First-principles data

crystal; space group; functional; remark; result
monoclinic Ba2LaAg5S6; C2/m; DFT-HSE06; -; "optical permittivity ε_opt 5.98; index of refraction (n) 2.44; refractive index anisotropy (Δn) 0.064; reflectivity below the band gap 0.176; electronic polarisability 50.0 Å³ per formula unit"
LiErO2; P21/c; DFT-HSE06; -; "optical permittivity ε_opt 3.31; index of refraction (n) 1.82; refractive index anisotropy (Δn) 0.025; reflectivity below the band gap 0.084; electronic polarisability 5.17 Å³ per formula unit"
monoclinic BiScGeO5; C2/c; DFT-r2SCAN; has imaginary modes; "optical permittivity ε_opt 4.67; index of refraction (n) 2.16; refractive index anisotropy (Δn) 0.048; reflectivity below the band gap 0.135; electronic polarisability 13.9 Å³ per formula unit; highest polar longitudinal optical phonon frequency 809 cm⁻¹"
Ca7NbSi2N9; P21/m; DFT-r2SCAN; -; "optical permittivity ε_opt 5.26; ε_ionic 16.5; index of refraction (n) 2.29; refractive index anisotropy (Δn) 0.085; reflectivity below the band gap 0.154; electronic polarisability 37.3 Å³ per formula unit"